First-principles data

1. In3Te2 [R-3m]: r2SCAN width of the hyperbolic range of photon energy 0.16 eV, chroma C* 3, lightness L* 83, redness a* -3, yellowness b* 2, least plasma energy over polarisations 3.57 eV
2. MnP-type WP: r2SCAN width of the hyperbolic range of photon energy 0.00 eV, chroma C* 5, lightness L* 77.7, redness a* 1, yellowness b* 4, least plasma energy over polarisations 2.77 eV
3. Nb [Im-3m]: r2SCAN width of the hyperbolic range of photon energy 0.00 eV, chroma C* 4, lightness L* 78.4, redness a* 2, yellowness b* -3, least plasma energy over polarisations 9.25 eV
4. Sr3Mg2In [P-3m1]: r2SCAN width of the hyperbolic range of photon energy 0.00 eV, chroma C* 5, lightness L* 84, redness a* -4, yellowness b* 3, least plasma energy over polarisations 3.21 eV
5. Dy₄SnTe₃ [No. 166]: r2SCAN+rVV10 width of the hyperbolic range of photon energy 0.08 eV, chroma C* 3, lightness L* 65, redness a* -2, yellowness b* 2, least plasma energy over polarisations 2.93 eV
6. Ti₄WC₅ [No. 166]: r2SCAN width of the hyperbolic range of photon energy 0.00 eV, chroma C* 4, lightness L* 70.8, redness a* -1, yellowness b* -4, least plasma energy over polarisations 3.82 eV
7. Hf₂Zr₂AuC₃ [No. 194]: r2SCAN width of the hyperbolic range of photon energy 0.00 eV, chroma C* 10, lightness L* 73, redness a* 8, yellowness b* 5, least plasma energy over polarisations 2.75 eV
8. Ti3Si [P42/n]: r2SCAN width of the hyperbolic range of photon energy 0.00 eV, chroma C* 3, lightness L* 77, redness a* -1, yellowness b* 3, least plasma energy over polarisations 0.78 eV
9. SrLaZn₁₀ [No. 47]: r2SCAN width of the hyperbolic range of photon energy 0.00 eV, chroma C* 3, lightness L* 83.8, redness a* -3, yellowness b* -1, least plasma energy over polarisations 3.94 eV
10. LiPd2PtB [P-62m]: r2SCAN width of the hyperbolic range of photon energy 0.00 eV, chroma C* 3, lightness L* 79, redness a* 2, yellowness b* 2, least plasma energy over polarisations 3.80 eV
11. Ti₂NbSn [No. 63]: r2SCAN width of the hyperbolic range of photon energy 0.00 eV, chroma C* 4, lightness L* 77, redness a* -1, yellowness b* 4, least plasma energy over polarisations 2.88 eV
12. Bi₃Se₄ [No. 166]: r2SCAN width of the hyperbolic range of photon energy 0.00 eV, chroma C* 7, lightness L* 80, redness a* -3, yellowness b* -6, least plasma energy over polarisations 2.18 eV
13. Y5Si3 [P63/mcm]: r2SCAN width of the hyperbolic range of photon energy 0.00 eV, chroma C* 3, lightness L* 73, redness a* 2, yellowness b* -2, least plasma energy over polarisations 1.73 eV
14. MgNi2Sn [Fm-3m]: r2SCAN width of the hyperbolic range of photon energy 0.00 eV, chroma C* 9, lightness L* 70, redness a* -5, yellowness b* -7, least plasma energy over polarisations 6.54 eV
15. γ-TiAl: r2SCAN width of the hyperbolic range of photon energy 0.00 eV, chroma C* 1, lightness L* 76.1, redness a* 1, yellowness b* 0.0, least plasma energy over polarisations 3.69 eV
16. Zr₂NiGe₂ [No. 12]: r2SCAN width of the hyperbolic range of photon energy 0.00 eV, chroma C* 4, lightness L* 75, redness a* 2, yellowness b* 4, least plasma energy over polarisations 2.55 eV
17. Co3Ni7 [C2/m]: r2SCAN width of the hyperbolic range of photon energy 0.00 eV, chroma C* 1, lightness L* 85, redness a* 1, yellowness b* -1, least plasma energy over polarisations 6.51 eV
18. Sc₁₁Os₄ [No. 225]: r2SCAN width of the hyperbolic range of photon energy 0.00 eV, chroma C* 2, lightness L* 74.8, redness a* -1, yellowness b* -2, least plasma energy over polarisations 1.64 eV
19. Hf₂TiN [No. 71]: r2SCAN width of the hyperbolic range of photon energy 0.11 eV, chroma C* 8, lightness L* 78, redness a* -1, yellowness b* 7, least plasma energy over polarisations 2.93 eV
20. TaMoN [P4/nmm]: r2SCAN width of the hyperbolic range of photon energy 0.44 eV, chroma C* 10, lightness L* 79, redness a* 2, yellowness b* 10, least plasma energy over polarisations 2.05 eV
21. ScCuGe [P-62m]: r2SCAN width of the hyperbolic range of photon energy 0.00 eV, chroma C* 2, lightness L* 75, redness a* 0.00, yellowness b* 2, least plasma energy over polarisations 1.46 eV
22. LuCu6In6 [Immm]: r2SCAN width of the hyperbolic range of photon energy 0.00 eV, chroma C* 3, lightness L* 83, redness a* -2, yellowness b* -2, least plasma energy over polarisations 5.08 eV
23. TiTaN [No. 156]: r2SCAN width of the hyperbolic range of photon energy 0.00 eV, chroma C* 3, lightness L* 77, redness a* -2, yellowness b* 3, least plasma energy over polarisations 3.13 eV
24. Y₂NiZn [No. 11]: r2SCAN width of the hyperbolic range of photon energy 0.00 eV, chroma C* 5, lightness L* 80, redness a* -1, yellowness b* 5, least plasma energy over polarisations 2.54 eV